Computed values

amorphous Al3O3N, reaction Al-N + H2O → Al-OH + H-N of one molecule with one Al-N bond, at one 1.87 Å bond picked for a low transition state, with the attacked Al bonded to 3 O and 1 N, and the leaving N to 4 Al at angles of 87°, 116° and 129° to the bond, before the molecule comes | r²SCAN+rVV10 (remark: a learned potential made the glass) | Bader charge of the attacked Al: 2.46 e | Bader charge of the leaving N: -2.35 e
Al<sub>2</sub>SiO<sub>5</sub> in the amorphous state, reaction Al-O + H2O → Al-OH + H-O of one molecule with one Al-O bond, at one 1.87 Å bond picked as typical, with the attacked Al bonded to 5 O, and the leaving O to 4 Al at angles of 84°, 123° and 138° to the bond, with the molecule beside it, before it reacts | r²SCAN+rVV10 (remark: a learned potential made the glass; other bonds change too) | Bader charge of the attacked Al: 2.50 e | Bader charge of the leaving O: -1.68 e | Bader charge of the molecule's O: -1.38 e | Bader charge of the transferred H: 0.64 e
amorphous AlN, reaction Al-N + H2 → Al-H + H-N of one molecule with one Al-N bond, at one 1.97 Å bond picked as typical, with the attacked Al bonded to 4 N, and the leaving N to 4 Al at angles of 89°, 107° and 112° to the bond, in the product | r²SCAN+rVV10 (remark: a learned potential made the glass; other bonds change too) | Bader charge of the attacked Al: 2.39 e | Bader charge of the leaving N: -1.96 e | Bader charge of the molecule's attacking H: -0.82 e | Bader charge of the transferred H: 0.32 e
Al<sub>2</sub>O<sub>3</sub> in the amorphous state, reaction Al-O + HBr → Al-Br + H-O of one molecule with one Al-O bond, at one 1.91 Å bond picked as typical, with the attacked Al bonded to 5 O, and the leaving O to 4 Al at angles of 91°, 92° and 156° to the bond, before the molecule comes | r²SCAN+rVV10 (remark: a learned potential made the glass) | Bader charge of the attacked Al: 2.50 e | Bader charge of the leaving O: -1.68 e
Zr<sub>2</sub>Al<sub>2</sub>O<sub>7</sub> in the amorphous state, reaction Al-O + NH3 → Al-NH2 + H-O of one molecule with one Al-O bond, at one 1.85 Å bond picked for a low transition state, with the attacked Al bonded to 5 O, and the leaving O to 1 Al and 3 Zr at angles of 91°, 101° and 110° to the bond, before the molecule comes | r²SCAN+rVV10 (remark: a learned potential made the glass) | Bader charge of the attacked Al: 2.50 e | Bader charge of the leaving O: -1.44 e
HfAl<sub>2</sub>O<sub>5</sub> in the amorphous state, reaction Al-O + H2O → Al-OH + H-O of one molecule with one Al-O bond, at one 1.77 Å bond picked as typical, with the attacked Al bonded to 4 O, and the leaving O to 2 Al and 1 Hf at angles of 113° and 142° to the bond, in the product | r²SCAN+rVV10 (remark: a learned potential made the glass; other bonds change too; the attacked bond doesn't fully break) | Bader charge of the attacked Al: 2.50 e | Bader charge of the leaving O: -1.52 e | Bader charge of the molecule's O: -1.50 e | Bader charge of the transferred H: 0.66 e